formula	case	functional	remark	length of the new Al-S bond in the product [Å]
AlN(0001) with 75% of the surface Al atoms bearing NH2 and 25% bearing NH3	reaction NH2* + BuSH → SBu* + NH3 (BuSH = butanethiol), simulation cell cross-section 1.00 nm²	r²SCAN+rVV10	the polar slab has an unscreened field	2.39
amorphous Al2O3 with 7.2 OH per nm²	reaction OH* + OctSH → C8H17S* + H2O (OctSH = 1-octanethiol), 2.22 nm² cell	r²SCAN+rVV10	one patch of a glass that a learned potential made; the slab has a lower form	2.22